With MACE-MPA-0 (machine-learned potential), we obtain for BaPdC2O6 (R-3m) (remark: without LO-TO splitting) an ω_max(Γ) of 1297 cm^-1. Calculations on SbH4Br (P4/nmm) with rev-vdW-DF2 yield a direction-averaged hole mass mh (harmonic mean) of 0.970 m_0. With MACE-MPA-0 (machine-learned potential), we obtain for TiCo4Ni intermetallic (F-43m, cubic) (remark: without LO-TO splitting) an ω_max(Γ) of 362 cm^-1. Calculations on AlB2-type magnesium diboride with vdW-DF3-opt2 yield a θD^el of 1052 K. In experiments on MgB2 (P6/mmm), the Debye temperature is 920 K (calorimetric, effective value from 300 K specific heat). With HSE06+D3, we obtain for As4Se5 (P2_1/m, monoclinic) a density of 4.407 g/cc, a mean distance to the closest neighbouring atom of 2.381 Å, a length of lattice vector a of 7.612 Å, a lattice constant b of 8.381 Å, a c-axis lattice parameter of 8.372 Å and an interaxial angle β in the conventional cell of 101.5 deg. With rVV10, we obtain for C28H10F8Te4 (P2_1/c, monoclinic) a softest optical mode frequency at q = 0 (negative if unstable) of 12.46 cm^-1. With SevenNet-0 (machine-learned potential), we obtain for Sc2Ti3N4 (scandium titanium nitride) (P-3m1, trigonal) a softest optical mode frequency at q = 0 (negative if unstable) of 92.34 cm^-1. With r2SCAN meta-GGA, we obtain for Sr3Ru2Se7 (strontium ruthenium selenide) (I4/mmm, tetragonal) a density of 5.698 g/cc, a mean distance to the closest neighbouring atom of 2.689 Å, a length of lattice vector a of 4.669 Å, a c-axis lattice parameter of 27.21 Å and a first-shell ⟨d⟩ at the Se site of 2.570 Å. With r²SCAN+rVV10, we obtain for SnTe (I4/mmm) a density of 6.236 g/cc, a mean distance to the closest neighbouring atom of 2.934 Å, a length of lattice vector a of 4.481 Å, a c-axis lattice parameter of 13.06 Å and an average distance from the Sn site to its 6 nearest neighbors of 3.181 Å. When SnTe (Fm-3m) is measured, the density is 6.44 g/cm³. Calculations on P3Cl14Br (I4/m, tetragonal) (-1% uniaxial strain along [110]) with r2SCAN meta-GGA yield a mean atomic volume of 26 Å³ per atom. Calculations on Ti3CoBi intermetallic (P2_1/m, monoclinic) with PET-OMat-S (machine-learned potential) yield a mean atomic volume of 18 Å³ per atom. Calculations on covellite copper monosulfide with r2SCAN meta-GGA yield a ΔEf of -0.3 eV atom⁻¹. Experiment gives it a formation enthalpy of -53.1 kJ/mol (covellite, 298.15 K). With PET-OMAD-S+D3(BJ) (machine-learned potential), we obtain for Al2Se3 (Pna21) (+1.6% uniaxial strain along [100]) an elastic strain energy of 1.558 meV atom⁻¹ and an applied uniaxial stress (σ > 0 for tension) of 1.489 GPa. Calculations on ErNiAs (F-43m) with HSEsol yield a total magnetic moment per atom of 1.0 μB per atom. Calculations on Pb2Sr3Ba3SbGe3 (C2, monoclinic) with SevenNet-0 (machine-learned potential) yield a softest optical mode frequency at q = 0 (negative if unstable) of 35.08 cm^-1. With MACE-MPA-0 (machine-learned potential), we obtain for AuCuO2 (R-3m) a mean atomic volume of 15 Å³ per atom.